Simulation summary

| Crystal | Space group | Theory | Bulk modulus [GPa] |
|---|---|---|---|
| Ti3NiPd2Ge3 | Amm2 | PET-OMat-S (machine-learned potential) | 149 |
| Ti5NbC2N4 | Amm2 | GGA-PBEsol | 232 |
| Sr4Cu2N | I4/mmm | PET-OMat-S (machine-learned potential) | 31 |
| Y2MgAl | P4/mmm | HSE | 54 |